Relaxed structures from a DFT study of Ge on Zn's site in ZnTe (F-43m)

They can include metastable forms and reference structures, such as a clean host or a free molecule. Learned potentials proposed many of the starting structures, and made any amorphous part.

A periodic cell (GeTe128Zn127), relaxed in DD-r2SCAN (12.7% exact exchange):
256
Lattice="-12.2229 12.2229 12.2229 12.2229 -12.2229 12.2229 12.2229 12.2229 -12.2229" pbc="T T T"
Zn 12.222 9.167 -9.169
Te 10.693 10.696 -7.641
Te 7.64 13.749 -7.638
Zn 9.123 9.171 -6.155
Te 10.573 7.518 -4.705
Te 4.584 7.638 -4.584
Te 7.636 10.696 -4.584
Te 4.582 13.752 -4.583
Zn 12.222 3.054 -3.055
Zn 3.056 6.111 -3.056
Zn 9.123 6.068 -3.052
Zn 15.322 6.068 -3.059
Zn 6.109 9.167 -3.055
Ge 12.222 9.167 -3.055
Zn 3.056 12.223 -3.055
Zn 9.123 12.267 -3.059
Zn 6.091 15.298 -3.057
Te 1.526 1.527 -1.527
Te 7.638 1.527 -1.528
Te 13.751 1.529 -1.527
Te 4.582 4.583 -1.528
Te 10.693 4.581 -1.527
Te 16.837 4.552 -1.52
Te 1.529 7.643 -1.531
Te 7.636 7.638 -1.526
Te 4.584 10.696 -1.527
Te 1.528 13.75 -1.529
Te 7.607 13.782 -1.52
Te 4.571 16.819 -1.526
Te 1.524 19.866 -1.525
Te 13.872 7.518 -1.406
Te 10.573 10.817 -1.406
Zn 0 0 0.001
Zn 12.223 0.001 0
Zn 15.282 3.049 0.005
Zn 3.054 3.057 -0.002
Zn 9.166 3.053 0.001
Zn 6.108 6.111 0.001
Zn 12.219 6.068 0.044
Zn 3.056 9.167 0
Zn 9.123 9.164 0.044
Zn 6.104 12.227 0.005
Zn 3.053 15.28 -0.001
Zn -0.001 18.334 0.001
Te 1.528 -1.527 1.529
Te 13.749 -1.528 1.527
Te 19.861 -1.529 1.527
Te -1.528 1.529 1.527
Te 4.587 1.532 1.522
Te 10.695 1.527 1.529
Te 16.81 1.522 1.532
Te 1.529 4.596 1.516
Te 7.64 4.585 1.527
Te -1.529 7.641 1.527
Te 4.582 7.64 1.529
Te 10.693 7.638 1.531
Te 1.528 10.694 1.527
Te 4.577 13.755 1.532
Te 1.527 16.806 1.527
Te -1.529 19.861 1.529
Te 13.757 4.552 1.559
Te 7.607 10.702 1.559
Zn 3.06 0.004 3.049
Zn -0.002 3.075 3.036
Zn 0.001 15.259 3.036
Zn 12.222 -3.056 3.056
Zn 9.169 -0.001 3.054
Zn 15.277 -0.003 3.058
Zn 21.389 0.001 3.053
Zn 12.221 3.036 3.076
Zn 6.113 3.057 3.054
Zn 18.335 3.054 3.058
Zn -3.054 6.113 3.058
Zn 3.054 6.114 3.054
Zn 9.166 6.111 3.059
Zn 15.282 6.107 3.063
Zn -0.001 9.167 3.056
Zn 6.091 9.166 3.076
Zn 12.222 9.167 3.058
Zn -3.055 12.22 3.055
Zn 3.053 12.222 3.058
Zn 9.162 12.227 3.063
Zn 6.109 15.28 3.058
Zn 3.056 18.334 3.053
Te 7.64 -4.583 4.583
Te 13.751 -4.582 4.585
Te 4.614 -1.521 4.553
Te 10.694 -1.529 4.585
Te 16.805 -1.529 4.583
Te 7.645 1.532 4.58
Te 13.751 1.515 4.596
Te 1.535 1.559 4.553
Te -1.528 4.585 4.583
Te 4.587 4.59 4.58
Te 10.695 4.583 4.585
Te 16.81 4.58 4.59
Te -4.572 7.638 4.596
Te 1.526 7.639 4.585
Te 7.638 7.64 4.585
Te 13.751 7.638 4.583
Te -1.527 10.695 4.585
Te 4.571 10.696 4.596
Te 10.694 10.696 4.583
Te 1.527 13.75 4.583
Te 7.635 13.755 4.59
Te -1.536 16.775 4.553
Te 4.582 16.808 4.585
Te 1.528 19.861 4.581
Zn 6.114 -6.112 6.111
Zn 12.224 -6.104 6.12
Zn 3.099 -3.059 6.068
Zn 9.166 -3.055 6.111
Zn 15.279 -3.056 6.112
Zn -0.004 0.044 6.068
Zn 6.118 0.004 6.107
Zn 12.221 -0.008 6.119
Zn 18.331 0.001 6.111
Zn -3.057 3.058 6.111
Zn 3.06 3.063 6.107
Zn 9.169 3.057 6.113
Zn 15.277 3.054 6.114
Zn -6.11 6.113 6.114
Zn 0 6.11 6.112
Zn 6.112 6.114 6.113
Zn 12.223 6.111 6.111
Zn -3.048 9.169 6.12
Zn 3.047 9.165 6.119
Zn 9.166 9.167 6.111
Zn -6.114 12.22 6.113
Zn -0.001 12.224 6.112
Zn 6.109 12.222 6.114
Zn -3.061 15.271 6.107
Zn 3.056 15.276 6.111
Zn 0.003 18.29 6.068
Te 1.649 -1.407 7.518
Te 7.64 -7.64 7.64
Te 13.751 -7.639 7.641
Te 4.586 -4.585 7.638
Te 10.692 -4.58 7.643
Te 7.638 -1.527 7.639
Te 13.752 -1.531 7.643
Te -1.529 1.53 7.638
Te 10.694 1.527 7.641
Te 4.614 1.559 7.632
Te -4.585 4.585 7.64
Te 1.528 4.583 7.639
Te 7.651 4.596 7.638
Te 13.749 4.584 7.639
Te -7.641 7.641 7.639
Te -1.525 7.637 7.643
Te 4.582 7.639 7.641
Te 10.698 7.643 7.637
Te -4.583 10.695 7.641
Te 1.524 10.697 7.643
Te 7.639 10.694 7.639
Te 13.747 10.692 7.637
Te 4.584 13.75 7.64
Te -1.529 13.752 7.639
Te -4.615 16.775 7.632
Te 1.528 16.804 7.639
Zn 12.222 -9.167 9.167
Zn 9.166 -6.112 9.168
Zn 6.113 -3.056 9.167
Zn 12.222 -3.056 9.167
Zn 3.099 0.044 9.171
Zn 9.166 0 9.167
Zn -0.001 3.058 9.167
Zn 6.131 3.075 9.168
Zn 12.222 3.056 9.167
Zn -3.056 6.11 9.168
Zn 3.055 6.11 9.167
Zn 9.174 6.119 9.169
Zn 15.27 6.119 9.166
Zn -6.112 9.167 9.167
Zn 0 9.167 9.167
Zn 6.111 9.167 9.167
Zn 12.222 9.167 9.167
Zn -3.056 12.224 9.167
Zn 3.055 12.224 9.168
Zn 9.174 12.215 9.166
Zn -6.132 15.259 9.169
Zn 6.131 15.259 9.166
Te 10.694 -7.639 10.694
Te 7.638 -4.584 10.696
Te 4.586 -1.527 10.696
Te 10.692 -1.531 10.692
Te 1.528 1.53 10.696
Te 7.64 1.529 10.695
Te -1.529 4.583 10.696
Te 4.584 4.585 10.695
Te 10.696 4.584 10.696
Te -4.583 7.639 10.694
Te 1.524 7.637 10.692
Te 7.639 7.641 10.696
Te -7.641 10.694 10.696
Te -1.525 10.697 10.692
Te 4.582 10.695 10.694
Te 10.698 10.692 10.697
Te 7.651 13.738 10.697
Zn 9.169 -9.169 12.222
Zn 6.118 -6.116 12.228
Zn 12.221 -6.104 12.215
Zn 9.166 -3.056 12.223
Zn 6.114 0.001 12.224
Zn 12.224 -0.008 12.215
Zn -3.061 3.063 12.228
Zn 3.056 3.058 12.224
Zn 9.168 3.054 12.221
Zn -6.113 6.114 12.222
Zn -0.001 6.11 12.223
Zn 6.109 6.112 12.221
Zn -9.168 9.167 12.224
Zn -3.048 9.165 12.215
Zn 3.047 9.169 12.215
Zn 9.166 9.167 12.224
Zn -6.11 12.222 12.221
Zn 6.112 12.22 12.222
Zn 3.099 -3.052 12.267
Zn 0.003 0.044 12.267
Te 4.582 1.527 13.75
Te 10.693 1.515 13.739
Te 7.635 4.58 13.745
Te -7.639 7.64 13.75
Te 4.571 7.638 13.739
Te -4.572 10.696 13.739
Te 7.645 -7.643 13.755
Te 4.614 -4.591 13.782
Te 1.528 -1.527 13.753
Te 7.64 -1.529 13.752
Te -1.536 1.559 13.782
Te -4.588 4.59 13.755
Te 1.527 4.585 13.752
Te -1.527 7.639 13.75
Zn 6.131 -3.055 15.299
Zn 3.056 0.001 15.281
Zn 0.001 3.076 15.299
Zn 6.109 3.054 15.277
Zn -3.055 6.114 15.28
Zn 3.053 6.112 15.277
Zn 9.162 6.107 15.272
Zn -6.092 9.166 15.259
Zn 6.091 9.168 15.259
Te 4.584 -1.529 16.808
Te 1.527 1.529 16.808
Te 7.635 1.522 16.803
Te -1.53 4.596 16.819
Te 4.577 4.58 16.803
Te 7.607 7.632 16.775
Zn 3.055 -3.056 18.334
Zn -0.001 0 18.334
Zn -3.055 3.057 18.337
Zn 3.053 3.054 18.336
Zn 6.104 6.107 18.33
Te -1.527 1.527 19.862
Te 4.571 1.515 19.861
Zn 3.047 -0.008 21.392

A periodic cell (GeTe128Zn127, charge +2), relaxed in r2SCAN:
256
Lattice="-12.2286 12.2286 12.2286 12.2286 -12.2286 12.2286 12.2286 12.2286 -12.2286" pbc="T T T"
Zn 12.148 9.125 -9.125
Zn 9.124 12.148 -9.125
Te 13.76 7.655 -7.655
Te 7.654 13.761 -7.655
Te 7.635 7.636 -7.636
Te 10.696 10.697 -7.612
Zn 6.104 6.105 -6.105
Zn 12.218 6.115 -6.115
Zn 9.149 9.15 -6.086
Zn 6.114 12.219 -6.115
Te 7.638 4.582 -4.582
Te 13.756 4.593 -4.593
Te 4.581 7.639 -4.582
Te 10.699 7.639 -4.579
Te 7.638 10.7 -4.579
Te 4.592 13.757 -4.593
Zn 6.126 3.051 -3.051
Zn 12.227 3.062 -3.062
Zn 18.314 3.079 -3.079
Zn 3.05 6.127 -3.051
Zn 9.167 6.108 -3.05
Zn 15.278 6.121 -3.061
Zn 6.107 9.168 -3.05
Zn 3.061 12.227 -3.062
Zn 6.12 15.279 -3.061
Zn 3.078 18.315 -3.079
Zn 12.223 9.168 -3.045
Zn 9.167 12.224 -3.045
Te 1.528 1.529 -1.529
Te 7.655 1.53 -1.53
Te 13.752 1.531 -1.531
Te 19.84 1.532 -1.532
Te 4.573 4.574 -1.532
Te 10.702 4.586 -1.529
Te 16.807 4.59 -1.529
Te 7.635 7.636 -1.528
Te 13.757 7.643 -1.526
Te 1.529 7.656 -1.53
Te 4.585 10.702 -1.529
Te 10.697 10.697 -1.524
Te 1.531 13.753 -1.531
Te 7.642 13.757 -1.526
Te 4.589 16.808 -1.529
Te 1.531 19.841 -1.532
Ge -0.001 0 0
Zn 6.155 0 0
Zn 12.228 0 0
Zn 18.301 0 0
Zn 9.183 3.061 0.005
Zn 15.273 3.061 -0.005
Zn 6.113 6.114 0.01
Zn 12.228 6.114 0
Zn -0.001 6.155 0
Zn 3.06 9.184 0.005
Zn 9.166 9.167 0.001
Zn -0.001 12.229 0
Zn 6.114 12.229 0
Zn 3.06 15.274 -0.005
Zn -0.001 18.302 0
Zn 3.103 3.104 0.08
Te 1.528 -1.529 1.529
Te 7.655 -1.53 1.53
Te 13.752 -1.531 1.531
Te 19.84 -1.532 1.532
Te -1.53 1.529 1.529
Te 4.616 1.532 1.532
Te 10.704 1.531 1.531
Te 16.801 1.53 1.53
Te 1.531 4.617 1.532
Te 7.649 4.59 1.529
Te 13.754 4.586 1.529
Te 4.589 7.65 1.529
Te 10.699 7.643 1.526
Te -1.531 7.656 1.53
Te 1.531 10.705 1.531
Te 7.642 10.7 1.526
Te -1.532 13.753 1.531
Te 4.585 13.755 1.529
Te 1.529 16.802 1.53
Te -1.533 19.841 1.532
Zn 15.288 6.108 3.05
Zn 12.233 9.168 3.045
Zn 9.167 12.234 3.045
Zn 6.107 15.289 3.05
Zn 6.126 -3.051 3.051
Zn 12.227 -3.062 3.061
Zn 18.314 -3.079 3.079
Zn 9.183 0.005 3.06
Zn 15.273 -0.005 3.06
Zn 3.103 0.08 3.104
Zn 0.079 3.104 3.104
Zn 6.142 3.079 3.079
Zn 12.229 3.062 3.062
Zn 18.33 3.051 3.051
Zn -3.052 6.127 3.051
Zn 3.078 6.142 3.079
Zn 9.178 6.121 3.06
Zn 0.004 9.184 3.06
Zn 6.12 9.179 3.06
Zn -3.062 12.227 3.062
Zn 3.061 12.23 3.062
Zn -0.006 15.274 3.06
Zn -3.08 18.315 3.079
Zn 3.05 18.331 3.051
Te 7.638 -4.582 4.582
Te 13.756 -4.593 4.593
Te 4.573 -1.532 4.574
Te 10.702 -1.529 4.586
Te 16.807 -1.529 4.59
Te 1.531 1.532 4.616
Te 7.649 1.529 4.59
Te 13.754 1.529 4.586
Te -1.533 4.574 4.574
Te 4.592 4.593 4.592
Te 10.7 4.593 4.593
Te 16.818 4.582 4.582
Te -4.582 7.639 4.582
Te 1.528 7.65 4.59
Te 7.646 7.647 4.589
Te 13.757 7.639 4.579
Te -1.529 10.702 4.586
Te 4.592 10.701 4.593
Te 10.698 10.699 4.573
Te -4.593 13.757 4.593
Te 1.528 13.755 4.586
Te 7.638 13.758 4.579
Te -1.53 16.808 4.59
Te 4.581 16.818 4.582
Zn 6.104 -6.105 6.105
Zn 12.218 -6.115 6.115
Zn 3.05 -3.051 6.126
Zn 15.278 -3.06 6.12
Zn 9.167 -3.05 6.108
Zn 6.113 0.01 6.114
Zn 12.228 0 6.114
Zn 15.288 3.05 6.108
Zn -3.052 3.051 6.126
Zn 3.078 3.079 6.142
Zn 9.178 3.061 6.12
Zn -6.106 6.105 6.105
Zn 0.009 6.114 6.114
Zn 6.123 6.124 6.123
Zn 12.238 6.115 6.115
Zn -3.051 9.168 6.108
Zn 3.06 9.179 6.12
Zn 9.177 9.178 6.102
Zn -6.115 12.219 6.115
Zn -0.001 12.229 6.114
Zn 6.114 12.239 6.115
Zn -3.061 15.279 6.12
Zn 3.049 15.289 6.108
Zn -0.001 0 6.155
Te 7.635 -7.636 7.636
Te 4.581 -4.582 7.639
Te 10.699 -4.579 7.639
Te 7.635 -1.528 7.636
Te 13.757 -1.526 7.642
Te 4.589 1.529 7.65
Te 10.699 1.526 7.642
Te -4.582 4.582 7.639
Te 1.528 4.59 7.65
Te 7.646 4.59 7.647
Te 13.757 4.579 7.639
Te -7.637 7.636 7.636
Te -1.529 7.636 7.636
Te 4.589 7.647 7.647
Te -4.58 10.7 7.639
Te 1.526 10.7 7.642
Te -1.527 13.757 7.642
Te 4.578 13.758 7.639
Te 13.76 -7.655 7.655
Te 1.529 -1.53 7.656
Te -1.531 1.53 7.656
Te 10.696 7.655 7.655
Te 7.654 10.697 7.655
Te -7.655 13.761 7.655
Zn 12.148 -9.124 9.124
Zn 9.149 -6.086 9.149
Zn -6.087 9.15 9.149
Zn 12.308 9.125 9.124
Zn -9.125 12.149 9.124
Zn 9.124 12.309 9.124
Zn 6.107 -3.05 9.168
Zn 12.223 -3.045 9.168
Zn 3.06 0.005 9.183
Zn 9.166 0.001 9.167
Zn 12.233 3.045 9.168
Zn 0.004 3.061 9.183
Zn 6.12 3.061 9.179
Zn -3.051 6.108 9.168
Zn 3.06 6.121 9.179
Zn 9.177 6.102 9.177
Zn 0.001 9.167 9.167
Zn 6.101 9.178 9.177
Zn -3.046 12.224 9.168
Zn 3.044 12.234 9.168
Te 10.696 -7.612 10.697
Te 7.638 -4.579 10.699
Te 4.585 -1.529 10.702
Te 10.697 -1.524 10.697
Te 1.531 1.531 10.705
Te 7.642 1.526 10.7
Te -1.529 4.586 10.702
Te 4.592 4.593 10.701
Te 10.698 4.573 10.699
Te -4.58 7.639 10.699
Te 1.526 7.643 10.7
Te 7.654 7.655 10.696
Te -7.613 10.697 10.697
Te -1.525 10.697 10.697
Te 4.572 10.699 10.699
Te 10.699 10.7 10.699
Zn 9.124 -9.124 12.148
Zn -9.125 9.125 12.148
Zn 6.114 -6.115 12.219
Zn 3.061 -3.062 12.227
Zn 9.167 -3.045 12.224
Zn -0.001 0 12.229
Zn 6.114 0 12.229
Zn 9.167 3.045 12.233
Zn -3.062 3.062 12.227
Zn 3.061 3.062 12.23
Zn -6.115 6.115 12.219
Zn -0.001 6.114 12.228
Zn 6.114 6.115 12.238
Zn -3.046 9.168 12.224
Zn 3.044 9.168 12.233
Zn 9.124 9.125 12.309
Te 7.654 -7.655 13.761
Te 4.592 -4.593 13.756
Te 1.531 -1.531 13.752
Te 7.642 -1.526 13.757
Te -1.532 1.531 13.752
Te 4.585 1.529 13.755
Te -4.593 4.593 13.756
Te 1.528 4.586 13.755
Te 7.638 4.579 13.758
Te -1.527 7.643 13.757
Te 4.578 7.639 13.758
Te -7.656 7.655 13.761
Zn 6.12 -3.06 15.278
Zn 3.06 -0.005 15.274
Zn 6.107 3.05 15.289
Zn -0.006 3.061 15.274
Zn -3.061 6.121 15.278
Zn 3.049 6.108 15.289
Te 4.589 -1.529 16.807
Te 1.529 1.53 16.801
Te -1.53 4.59 16.807
Te 4.581 4.582 16.818
Zn 3.078 -3.079 18.315
Zn -0.001 0 18.302
Zn -3.08 3.079 18.315
Zn 3.05 3.051 18.331
Te 1.531 -1.532 19.841
Te -1.533 1.532 19.84

A periodic cell (GeTe128Zn127, charge +1, net moment 1 μB), relaxed in r2SCAN:
256
Lattice="-12.2286 12.2286 12.2286 12.2286 -12.2286 12.2286 12.2286 12.2286 -12.2286" pbc="T T T"
Zn 12.227 12.227 -12.227
Te 10.699 13.756 -10.699
Zn 12.23 9.177 -9.169
Zn 9.171 12.228 -9.171
Te 7.641 7.649 -7.641
Te 13.759 7.647 -7.642
Te 10.699 10.701 -7.642
Te 7.642 13.755 -7.642
Zn 6.114 6.124 -6.114
Zn 12.239 6.129 -6.103
Zn 9.173 9.177 -6.112
Zn 6.115 12.227 -6.115
Zn 9.168 15.28 -6.112
Zn 6.103 18.328 -6.102
Te 7.637 4.595 -4.576
Te 13.76 4.589 -4.582
Te 4.585 7.644 -4.585
Te 10.699 7.647 -4.583
Te 7.642 10.701 -4.585
Te 13.755 10.7 -4.587
Te 4.587 13.757 -4.587
Te 10.699 13.756 -4.585
Te 7.642 16.81 -4.583
Te 4.582 19.869 -4.582
Zn 18.347 3.058 -3.054
Zn 3.06 6.111 -3.06
Zn 15.289 6.119 -3.053
Zn 6.117 9.171 -3.058
Zn 12.229 9.175 -3.054
Zn 3.065 12.223 -3.065
Zn 9.171 12.228 -3.056
Zn 6.113 15.281 -3.054
Zn 3.053 18.339 -3.053
Zn 6.114 3.057 -3.046
Zn 12.239 3.069 -3.042
Zn 9.177 6.124 -3.047
Te 1.526 1.529 -1.525
Te 7.641 1.53 -1.522
Te 13.759 1.529 -1.524
Te 19.871 1.528 -1.528
Te 4.585 4.586 -1.526
Te 10.7 4.588 -1.524
Te 16.814 4.585 -1.528
Te 1.53 7.64 -1.53
Te 7.642 7.645 -1.525
Te 13.756 7.643 -1.528
Te 4.588 10.7 -1.53
Te 10.699 10.7 -1.528
Te 1.536 13.762 -1.537
Te 7.643 13.756 -1.528
Te 4.586 16.814 -1.528
Te 1.528 19.873 -1.528
Zn 6.112 -0.002 0.006
Zn 12.23 0.002 0.006
Zn 18.343 0.001 0.002
Zn 3.058 3.054 0.001
Zn 9.173 3.059 0.006
Zn 15.288 3.058 0.005
Zn 21.402 3.052 -0.001
Zn 0.01 6.1 -0.01
Zn 6.117 6.113 0.001
Zn 12.229 6.117 0.005
Zn 18.344 6.105 0.002
Zn 3.07 9.161 -0.01
Zn 9.172 9.173 0.002
Zn 15.276 9.173 0.002
Zn 0.042 12.189 -0.042
Zn 6.119 12.226 -0.001
Zn 12.223 12.231 -0.001
Zn 3.066 15.285 0.001
Zn 9.169 15.284 0.002
Zn 6.113 18.341 0.004
Zn -0.002 18.353 0.001
Zn 3.054 21.4 0.005
Te 1.528 -1.528 1.53
Te 7.643 -1.528 1.53
Te 13.757 -1.528 1.53
Te 19.871 -1.528 1.529
Te 4.585 1.528 1.53
Te 10.7 1.529 1.53
Te 16.814 1.528 1.53
Te 1.53 4.582 1.53
Te 7.643 4.586 1.53
Te 13.755 4.584 1.529
Te 19.87 4.58 1.529
Te -1.528 7.628 1.528
Te 4.588 7.641 1.53
Te 10.699 7.643 1.53
Te 16.805 7.634 1.525
Te 1.543 10.698 1.528
Te 7.643 10.7 1.53
Te 13.751 10.699 1.529
Te -1.464 13.823 1.465
Te 4.591 13.758 1.528
Te 1.537 16.824 1.524
Te -1.528 19.877 1.528
Zn 0.041 9.129 3.019
Zn 6.115 -3.056 3.059
Zn 12.227 -3.056 3.056
Zn 18.341 -3.052 3.055
Zn 3.057 0 3.058
Zn 9.171 0 3.057
Zn 15.285 0 3.058
Zn 0.001 3.051 3.056
Zn 6.115 3.056 3.056
Zn 12.227 3.056 3.059
Zn 18.341 3.051 3.06
Zn -3.058 6.093 3.059
Zn 3.065 6.106 3.053
Zn 9.171 6.115 3.058
Zn 15.277 6.106 3.064
Zn 6.119 9.17 3.056
Zn 12.223 9.17 3.06
Ge -3.058 12.229 3.059
Zn 3.077 12.229 3.058
Zn 9.171 12.229 3.058
Zn 0.042 15.329 3.098
Zn 6.119 15.288 3.06
Zn -3.058 18.364 3.058
Zn 3.065 18.352 3.063
Te 7.643 -4.586 4.585
Te 13.755 -4.584 4.586
Te 4.586 -1.528 4.585
Te 10.7 -1.528 4.584
Te 16.814 -1.528 4.586
Te 1.528 1.527 4.586
Te 7.643 1.528 4.585
Te 13.757 1.528 4.585
Te -1.529 4.579 4.588
Te 4.587 4.584 4.587
Te 10.699 4.586 4.585
Te 16.812 4.582 4.587
Te -4.588 7.627 4.589
Te 1.536 7.634 4.592
Te 7.643 7.643 4.586
Te 13.753 7.641 4.587
Te 4.59 10.7 4.587
Te 10.698 10.701 4.586
Te 1.543 13.76 4.589
Te 7.644 13.757 4.586
Te -1.527 16.83 4.589
Te 4.589 16.817 4.586
Te -1.464 10.635 4.653
Te -4.652 13.823 4.653
Zn 6.118 -6.112 6.115
Zn 3.059 -3.053 6.115
Zn 9.174 -3.059 6.109
Zn 15.287 -3.058 6.111
Zn -0.002 0.001 6.114
Zn 6.112 0.002 6.109
Zn 12.23 -0.002 6.109
Zn 3.054 3.057 6.111
Zn 9.169 3.059 6.109
Zn 15.283 3.053 6.115
Zn -0.002 6.104 6.114
Zn 6.113 6.117 6.111
Zn 12.224 6.112 6.115
Zn 3.066 9.173 6.114
Zn 9.169 9.173 6.114
Zn 15.271 9.161 6.126
Zn 6.119 12.231 6.117
Zn 12.222 12.227 6.117
Zn 3.071 15.297 6.126
Zn -3.098 9.129 6.159
Zn -6.158 12.189 6.158
Zn 0.042 12.269 6.158
Zn -3.018 15.329 6.158
Te 13.755 -7.643 7.644
Te 4.586 -4.585 7.642
Te 10.7 -4.588 7.64
Te 7.642 -1.53 7.637
Te 13.759 -1.529 7.64
Te 4.583 1.528 7.64
Te 10.7 1.529 7.637
Te 1.528 4.584 7.644
Te 7.642 4.588 7.64
Te 13.756 4.586 7.642
Te 4.586 7.643 7.643
Te 10.699 7.645 7.641
Te 7.643 10.701 7.643
Te 13.753 10.7 7.646
Te 4.589 13.758 7.646
Te -1.524 7.634 7.653
Te -4.588 10.698 7.66
Te 1.537 10.695 7.653
Te -7.652 13.763 7.653
Te -1.527 13.76 7.66
Zn 9.177 -6.123 9.163
Zn 6.115 -3.056 9.162
Zn 12.239 -3.068 9.158
Zn 3.048 0.005 9.163
Zn 9.171 0 9.151
Zn -0.004 3.057 9.17
Zn 6.103 3.068 9.157
Zn 12.227 3.056 9.162
Zn -3.064 6.105 9.181
Zn 3.053 6.118 9.168
Zn 9.165 6.123 9.163
Zn -6.126 9.16 9.187
Zn -0.001 9.172 9.182
Zn 6.113 9.175 9.17
Zn 12.224 9.171 9.174
Zn -9.181 12.223 9.181
Zn -3.058 12.229 9.193
Zn 3.065 12.235 9.181
Zn 9.171 12.229 9.172
Te 10.699 -7.646 10.699
Te 7.637 -4.594 10.692
Te 4.577 -1.534 10.692
Te 10.701 -1.53 10.685
Te 1.525 1.528 10.699
Te 7.641 1.53 10.685
Te -1.529 4.583 10.703
Te 4.583 4.588 10.698
Te 10.704 4.594 10.692
Te -4.586 7.641 10.704
Te 1.528 7.643 10.701
Te 7.642 7.647 10.698
Te -7.646 10.7 10.705
Te -1.528 10.699 10.706
Te 4.587 10.7 10.703
Te 10.699 10.701 10.701
Zn 9.211 -3.1 12.187
Zn 6.071 0.04 12.187
Zn 3.043 3.068 12.218
Zn 9.131 3.1 12.187
Zn -0.004 6.116 12.228
Zn 6.103 6.128 12.218
Zn -3.06 9.17 12.235
Zn 3.054 9.175 12.228
Zn 9.168 9.177 12.227
Te 7.577 -1.594 13.693
Te -1.53 1.528 13.758
Te 4.57 1.53 13.756
Te -4.585 4.586 13.758
Te 1.525 4.587 13.758
Te 7.64 4.601 13.756
Te -7.641 7.645 13.757
Te -1.529 7.643 13.758
Te 4.583 7.646 13.758
Zn 6.071 3.1 15.247
Zn 6.071 -3.1 15.327
Zn 3.036 0 15.287
Zn -0.006 3.059 15.284
Zn -3.057 6.114 15.286
Zn 3.048 6.123 15.281
Te 4.57 -1.53 16.818
Te 1.522 1.53 16.816
Te -1.53 4.586 16.814
Te 4.576 4.594 16.82
Zn -3.056 3.056 18.342
Zn 3.047 3.056 18.343
Zn 0 6.112 18.34
Te -1.53 1.528 19.872
Te -4.586 4.584 19.87
Zn 0 3.053 21.399
